Q: What does r2SCAN+rVV10 give for dual cation-doped m-ZrO₂ (P21/c) with Al on 3.12% and Y on 3.12% of cation sites and charge-compensating vacancies on 1.56% of O sites (σ = 0, single SQS configuration, Zr₃₀AlYO₆₃) (remark: not checked against measurements)?
A: The Hill bulk modulus is 175 GPa and the Hill shear modulus is 92 GPa.

Q: What does r2SCAN+rVV10 give for aluminum (110) surface, bare before adsorption, with 6.7 × 10¹⁴ F atoms/cm² adsorbed (periodic surface cell, 0.90 nm² in area) (remark: a rebuilt layer, which a real surface needn't reach; from a provisional projection)?
A: The mean ICOHP of the intact back bonds to Al before the modification (lifted surface Al bonded to 5 F of the added atoms) is -2.68 eV and the mean ICOHP of the intact back bonds to Al after the modification (lifted surface Al bonded to 5 F of the added atoms) is -0.38 eV.

Task: estimate the r2SCAN+SOC result for GeMgNi in Pnma (r2SCAN-optimized geometry with lattice parameters b < a < c).
Answer: ballistic conductance per area (across the (111) plane) 0.587 ×10¹⁵ S/m²

Task: estimate the rev-vdW-DF2//r2SCAN+rVV10 result for the etch step (*Si)SiF3 + HF(g) + NH3(g) → *SiH + NH3(g) + SiF4(g) (HF breaking the last Si-Si back bond, with NH3 as the proton's relay; once the site has reacted with 2 HF) on Si(111) with a full layer of H, one on each top Si atom (periodic surface cell, 1.15 nm² in area) (remark: r2SCAN+rVV10 missed its lab check on barriers).
Answer: activation barrier (from the adsorbed state) 0.46 eV, transition-state energy (relative to the separated reactants) -0.45 eV, reverse barrier (from the adsorbed products) 1.49 eV and overall barrier (largest rise from any state to a later one, desorption included) 0.46 eV

Q: What does ωB97M-V//ωB97X-D3(BJ) give for the reaction RuF(CO)₂(g) + e⁻ → Ru(CO)₂⁺(g) + F⁻(g) + e⁻ (remark: not checked against measurements)?
A: The thermochemical threshold energy at 0 K is 8.73 eV.

Task: estimate the PBEsol result for a single Mo adatom on Ru(0001) with Mg in a quarter of its top layer (remark: the added element's arrangement is assumed).
Answer: distance to the nearest Ru atom (at the easiest hop's saddle) 2.15 Å, height above the clean surface's outermost atom (at the easiest hop's saddle) 1.11 Å, Bader charge (at the easiest hop's saddle) 0.13 e and magnitude of its Hirshfeld spin moment (at the easiest hop's saddle) 0.00 μB

Task: estimate the HSE06 result for a vacant Al site in α-alumina (charge +1, spin 1, about C1 symmetry, nucleus: Al with 6 O at 1.81 to 2.00 Å, 1.93 Å from the atom with the most spin) (remark: the state is in doubt; the isotropic part lacks core polarization).
Answer: principal ²⁷Al hyperfine value (smallest in size) -9.58 MHz, principal ²⁷Al hyperfine value (middle in size) -11.4 MHz and principal ²⁷Al hyperfine value (largest in size) -11.4 MHz

Q: What does RPBE//rev-vdW-DF2 give for Co(CO)₃(NO) on Si-terminated CoSi₂(111) with 2.7 O atoms per nm² preadsorbed (slab area 1.12 × 10⁻¹⁴ cm² per cell) (remark: the same calculation in rev-vdW-DF2 missed its lab check on clean surfaces; the surface itself rearranges)?
A: The adsorption energy (negative if bound) is 0.24 eV and the change in adsorption energy from the clean surface (positive if weaker) is 0.03 eV.

Q: What does HSE06 on r2SCAN+rVV10 geometries give for wurtzite Al₀.₆₇Sc₀.₃₃N in which Ca replaces 4.17% of the cations and O replaces 4.17% of the anions (stress-free, single Al₃₀Sc₁₆Ca₂N₄₆O₂ special quasirandom structure, collective polarization reversal through the hexagonal-BN-like intermediate) (remark: not checked against measurements)?
A: The switching barrier is 90.6 meV per formula unit.

Q: What does r2SCAN give for Mn substituting for Ni adjacent to a vacant Ni site in MnP-type nickel monosilicide in Pnma (ground-state configuration along the migration path) (remark: a rival form or path lies close; not checked against measurements)?
A: The relaxation volume is -2.1 Å³.

Task: estimate the PBEsol result for In impurity at the Σ5 (310)[001] symmetric tilt grain boundary in face-centered cubic Cu (0.81 nm² per solute atom) (remark: the same calculation in r2SCAN missed its lab check).
Answer: segregation energy from a substitutional site in bulk Cu (negative if bound) (most stable site) -1.07 eV

Task: estimate the HSE06+D3(BJ)//r2SCAN+rVV10 result for Co_2 on ML 1T-PtSe₂ (unreacted on the surface) (remark: the same calculation in r2SCAN+rVV10 missed its lab check; rests on an intact structure that is metastable against reacting with the surface).
Answer: energy of the heaped or upright form less the flat-lying form 0.60 eV

Q: What does r2SCAN+rVV10 give for polar orthorhombic (Pca21) ZrO₂ with Fe on 18.8% of the cation sites and compensating vacancies on 4.69% of the O sites (cell relaxed to zero stress, single Zr₂₆Fe₆O₆₁ SQS, all units switched together through Pbcm, oxygen penetrating the cation planes) (remark: this method missed its lab check; real films switch at far lower fields)?
A: The intrinsic coercive field from the path's steepest slope (forward) is 13.0 MV/cm and the intrinsic coercive field from the path's steepest slope (backward) is 10.7 MV/cm.

Q: What does r2SCAN+rVV10 give for polar orthorhombic (Pca21) Hf0.5Zr0.5O2 with Y on 6.25% of the cation sites, Ti on 3.12% of the cation sites and compensating vacancies on 1.56% of the O sites (stress-free, one quasi-random Zr15Hf14Y2TiO63 cell, uniform polarization reversal with oxygen crossing the cation planes, through Pbcm)?
A: The volume per cation site (at the transition state) is 33.18 Å³ and the theoretical band gap (at the transition state) is 3.27 eV.

Task: estimate the r2SCAN+rVV10 result for the (011) surface of non-polar orthorhombic (Pbcn) HfO2 (with water at a chemical potential of -1.5 eV from a free molecule's energy at 0 K, lowest termination found) (remark: not checked against measurements).
Answer: surface energy 2.07 J/m² and water coverage 0 H2O per nm²

Task: estimate the ωB97X-D3(BJ) result for the gas-phase protolysis IrCp(CO)2 + HCOOH → Ir(HCOO)(CO)2 + CpH.
Answer: Ir-O distance (new bond in the first product) 2.12 Å, Ir-O Mayer bond order (new bond in the first product) 0.88, Hirshfeld charge on the Ir in the first product 0.12 e, H-C distance (new bond in the second product) 1.11 Å and H-C Mayer bond order (new bond in the second product) 0.92

Q: What does r2SCAN+rVV10 give for the reaction O-H* + PH3 → O-PH2* + H2 on amorphous SiO₂ after drying, with exposed, strained Si and a free OH coverage of 1.4 per nm² (1.45 nm² of surface per supercell) (remark: one patch of a glass that a learned potential made; other bonds change too; the slab has a lower form)?
A: The length of the new P-O bond in the product is 1.66 Å.

Q: What does ωB97M-V with measured sublimation enthalpies and rev-vdW-DF2's formation energy of the solid give for the overall reaction 2 Ni(CO)₄(g) + 3 SiH₂I₂(g) → Ni₂Si(s) + 2 SiHI₃(g) + 8 CO(g) + 2 H₂(g) (remark: this method missed its lab check)?
A: The reaction enthalpy at 298 K is -0.26 eV.

Task: estimate the r2SCAN ΔSCF on r2SCAN+rVV10 geometries result for a surface Ge atom (bonded to 4 Ge, and to Hf of the adsorbate; 1.7 Å below the adsorbate-free surface's top heavy atom) beside the adsorbed product of the step Hf(NMe2)4 → Hf(NMe2)3* + NMe2* on bare Ge(100) slab with p(2×2) dimer buckling (areal coverage of 0.78 per square nanometer) (remark: its lab check passed, but had no case like this; a 3p hole stands in for the 3d one; the product may have lower forms).
Answer: core-level Ge 3d5/2 binding energy (from the vacuum level of the adsorbate-free surface, calibrated to one measured line) 33.73 eV, core-level Ge 3d5/2 binding-energy shift (relative to the substrate's own line) -0.07 eV, initial-state part of the Ge 3d5/2 shift (relative to the substrate's own line) -0.04 eV and final-state (screening) part of the Ge 3d5/2 shift (relative to the substrate's own line) -0.03 eV

Task: estimate the transition-state theory on rev-vdW-DF2//r2SCAN+rVV10 result for the reaction H(g) + F* → HF(g) (abstraction by a radical) at a surface Si atom on otherwise H-covered 4H-SiC(0001) (a neighbouring Si bears H, 0.98 nm² cell) (remark: r2SCAN+rVV10 missed its lab check on barriers; its electronic state is in doubt).
Answer: log10 of the rate of crossing the barrier in s⁻¹ (from the gas at 1 Torr, per free site, 1100 °C) 1.9, log10 of the rate of crossing the barrier in s⁻¹ (from the gas at 1 Torr, per free site, 1350 °C) 2.5 and log10 of the rate of crossing the barrier in s⁻¹ (from the gas at 1 Torr, per free site, 1600 °C) 3.0

Task: estimate the r2SCAN result for zinc blende AlN with Zn on 33.3% of the cation sites and Ta on 16.7% of the cation sites (stress-free, one quasi-random Al24Zn16Ta8N48 cell) (remark: not checked against measurements).
Answer: energy relative to the wurtzite phase 47.3 meV per formula unit

Q: What does r2SCAN+rVV10 give for a free-standing (010) slab of monoclinic (P21/c) Hf₀.₅Zr₀.₅O₂ with 6 cation layers (strained -3% along both in-plane axes, Hf and Zr on alternating atomic planes, nothing adsorbed) (remark: not checked against measurements)?
A: The in-plane stress along the cell's 4.95 Å edge (of the equally strained bulk crystal, positive if tensile) is -8.73 GPa, the in-plane stress perpendicular to the cell's 4.95 Å edge (of the equally strained bulk crystal, positive if tensile) is -7.94 GPa, the in-plane shear stress magnitude along the cell's 4.95 Å edge (of the equally strained bulk crystal) is 2.96 GPa, the surface stress along the cell's 4.95 Å edge (positive if tensile) is -1.63 N/m, the surface stress perpendicular to the cell's 4.95 Å edge (positive if tensile) is 0.41 N/m and the magnitude of the shear surface stress along the cell's 4.95 Å edge is 0.43 N/m.

Q: What does transition-state theory on r2SCAN+rVV10 give for methoxo(methyl)bis(methylcyclopentadienyl)hafnium adsorbed on a full inhibitor layer of butanethiol (bound by BuSH → C4H9* + S* + ½ H2; 2.7 per nm²) on bare W(110) (1.48 nm² cell, gas at 10 Pa) (remark: not checked against measurements; with estimated vibrations)?
A: The log10 of the equilibrium fractional coverage by the intact molecule, ignoring reactions (250 °C) is -7.0.

Task: estimate the ωB97M-V//ωB97X-D3(BJ) result for gaseous ZnMe(NiPr2) (name: (diisopropylamido)(methyl)zinc) (remark: the ion is at best metastable).
Answer: Zn 4s share of the extra electron's orbital in the relaxed anion 37 %, C 2p share of the extra electron's orbital in the relaxed anion 9 %, C 2s share of the extra electron's orbital in the relaxed anion 5 %, share of the extra electron's orbital in the relaxed anion that lies outside the free atoms' occupied shells 40 % and root-mean-square radius of the extra electron's orbital in the relaxed anion 2.6 Å